Computed values

formula; space group; case; functional; remark; smallest-magnitude principal value of the ¹⁷⁷Hf hyperfine tensor [MHz]; ¹⁷⁷Hf HFC principal value Aii (second largest in magnitude) [MHz]; hafnium-177 hyperfine interaction tensor eigenvalue farthest from zero [MHz]
monoclinic HfO2; P21/c; Nb on Hf's site next to Sr on Hf's site, charge 0, spin 1/2, about C1 symmetry, nucleus: Hf with 7 O at 1.97 to 2.41 Å, 2.09 Å from the atom with the most spin; HSE06; "this charge is never the stable one; the isotropic part lacks core polarization"; -22.4; -24.1; -26.3